Crystal  Space group  System  Functional  Remark  Result
rutile TiO2 with 1 La for Ti and 1 V for Ti in 8 formula units  -  lowest arrangement found, stress-free, space group P1, the ideal rutile cell's axes a ≤ b, single domain at 0 K and fixed strain  PBEsol  the same calculation in r2SCAN+rVV10 missed its lab check; the rutile cell is partly reconstructed; the cell is polar, so this may be a frozen ferroelectric's response; undoped rutile TiO2 comes out much too soft  dielectric constant along c between fields of ±1 MV/cm 38.8; change in c-axis polarization on applying 1 MV/cm along c with the stiffer polarity 3.27 μC/cm2; stored energy density at 1 MV/cm along c (stiffer field polarity) 1.61 J/cm³; induced polarization at 1 MV/cm in the softer direction along the c axis 3.42 μC/cm2; stored energy density at 1 MV/cm along c (softer field polarity) 1.73 J/cm³
Ta  Im3̄m, #229  in uniaxial strain normal to (111), lateral lattice held  r2SCAN  past the first instability in r2SCAN  separation of the neighboring tantalum atoms pulled apart most under tensile loading to 27% strain 3.633 Å; separation of the neighboring tantalum atoms pulled apart most under tensile loading to 30% strain 3.719 Å; separation of the neighboring tantalum atoms pulled apart most under tensile loading to 33% strain 3.804 Å; separation of the neighboring tantalum atoms pulled apart most under tensile loading to 36% strain 3.890 Å; separation of the neighboring tantalum atoms pulled apart most under tensile loading to 39% strain 3.976 Å; separation of the neighboring tantalum atoms pulled apart most under tensile loading to 42% strain 4.062 Å